Computed values

r²SCAN+rVV10 run on methylated amorphous SiO2 (a model of SiOCH), with 2.8 Si-CH3 and 1.4 OH per nm², reaction C-H* + RuO4 → C-(RuO4·H)* at a full inhibitor layer of bis(dimethylamino)dimethylsilane (bound by SiMe2(NMe2)2 + H* → SiC4H12N* + C2H7N; 0.7 per nm²), 1.45 nm² cell (remark: one patch of a glass that a learned potential made; the slab may have a lower form) finished: r‡(H–O) for the reacting atoms = 1.16 Å, r‡(O–C) for the reacting atoms = 2.21 Å, r‡(C–H) for the reacting atoms = 1.42 Å